A Cl atom (in Cl3In; bonded to In, and to Si of the surface) of reacted InCl3 (inserted into a surface Ge-Si bond) on Si0.5Ge0.5(100)-(2×1):H with one H per dimer atom (θ = 0.82 nm⁻²) was studied in r²SCAN+rVV10 (remark: one random arrangement of the alloy; other products may be lower), where its bond length Cl-In equals 2.74 Å, its bond length Cl-Si (to the surface) equals 2.12 Å and its height above the adsorbate-free surface's top heavy atom equals 1.9 Å.